Calculated properties

Formula	Space group	Case	lab value	Method	Remark	Result
TaPt3	No. 11	-	-	SCAN	-	formation energy per atom -0.84 eV atom⁻¹
B11 TiAu	-	-	-	PET-OMat (a learned potential that was trained on PBE), at its own relaxed structure and not DFT's	-	formation energy per atom -0.45 eV atom⁻¹
K2EuGeSe5	No. 14	-	-	vdW-DF2	it relaxed far from the starting structure	formation energy per atom -1.08 eV atom⁻¹
NiPS3	C2/m	on the r2SCAN+rVV10 structure	optical gap 1.6 eV (monoclinic)	mBJ	-	computed minimum direct band gap 2.31 eV